We ran PBEsol+DMFT on Ti<sub>6</sub>Al<sub>2</sub>O (space group P-3m1) (under an applied pressure of 6 GPa) and found that its computed band gap is 0.0 eV.

We ran r2SCAN meta-GGA on SeO2 (space group Aea2) (remark: doubtful) and found that its hole mass (harmonic mean over directions) is 1.642 m_e.

When Ba<sub>2</sub>LaSbO<sub>6</sub> (space group R-3) (-1% (0001) biaxial strain) is calculated with DFT (PBEsol) (remark: without LO-TO splitting), the top optical phonon is 720 cm-1.

When Pt<sub>5</sub>Co<sub>2</sub>SiGe<sub>3</sub> (space group P3m1) is calculated with DFT (PBEsol), the energy of formation is -0.3 eV/atom.

We ran r2SCAN meta-GGA on Hf<sub>4</sub>Pt<sub>3</sub>Co (space group Pm) and found that its bulk modulus is 183 GPa.

We ran DFT-LDA on La2CrRu3P4 (space group P-4m2) and found that its net moment is 0.2 μB/atom.

When In2GaAs3 (space group C2/m) (-1% biaxial strain in the (001) plane) is calculated with HSE06 hybrid DFT, the density of states within about 0.4 eV of the Fermi level is 0.253 states/eV per atom.

We ran MS0 on As<sub>2</sub>PTe<sub>3</sub> (space group P-3m1) (remark: doubtful: it includes the strain energy of another functional's geometry) and found that its energy of formation is 0.1 eV/atom.